Calculated properties

Calculations on Hf3Cd2HgGa6 (C2/m) with MACE-MPA-0 (machine-learned potential) yield an average volume per atom of 18.4 A^3/atom.

Calculations on tetragonal Hg$_{2}$Mo$_{2}$NiIr$_{3}$ (I4mm) with PET-OMat-S (machine-learned potential) yield a polycrystalline shear wave velocity of 2.127 km s⁻¹ and a θ$_{D}$^el of 282.3 K.

Calculations on monoclinic V$_{2}$Se$_{3}$ (P2$_{1}$/m) with PET-OMat-S (machine-learned potential) yield a K$_{0}$ of 37 GPa.

Calculations on a Cd-on-Cu substitution in monoclinic CoCuF$_{6}$ (C2/m) (1 out of 4) with DFT (r2SCAN) (remark: doubtful: it includes the strain energy of another functional's geometry) yield a substitutional energy of -1.00 eV.

Calculations on the (11-20) surface of SrNiCu2 (R3m) (8.2 Å film) with AM05 yield a specific surface energy of 1.43 J m-2.

With PBEsol+D3, we obtain for monoclinic BaBiSbO$_{4}$ (C2/m) (remark: doubtful: it includes the strain energy of another functional's geometry) a formation energy of -1.82 eV/atom.

With DFT-PBEsol, we obtain for triclinic Ge$_{5}$SeS$_{5}$ (P1) a mean density of states in a window of roughly ±0.4 eV centred on E$_{F}$ of 0.352 states/eV per atom and a mixing energy relative to Ge$_{5}$Se$_{6}$ and Ge$_{5}$S$_{6}$ in the C2/m structure of 3.143 meV atom⁻¹.

With r2SCAN+D3(BJ)-ATM+SOC, we obtain for an Al-on-Ga substitution (site 2 of 2) in monoclinic ordered Sc$_{0.5}$Ga$_{0.5}$N (Cm) (1 out of 8) a calculated widest gap in the density of states around E$_{F}$ of 2.411 eV and a calculated E$_{LUMO}$ − E$_{HOMO}$ of 2.411 eV.

Calculations on a (11$\bar{2}$0)-oriented film of RuB (film thickness ~7 Å) with rev-vdW-DF2 yield a mean density of states in a window of roughly ±0.2 eV centred on E$_{F}$ of 0.562 states/eV per atom.

Calculations on the (10$\bar{1}$0) surface plane of hexagonal Cd$_{3}$S$_{2}$Se (P6$_{3}$mc) (7.3 Å thick layer) with HLE16 yield an electron affinity χ of 4.72 eV.

With DFT-PBEsol, we obtain for orthorhombic TiNi$_{2}$Cu (Pmmn) a calculated band gap of 0.00 eV.

Calculations on cubic Nb$_{8}$Ta$_{3}$AlMo$_{4}$ (Pm$\bar{3}$m) with MS1 yield a mean density of states in a window of roughly ±0.4 eV centred on E$_{F}$ of 0.894 states/eV per atom.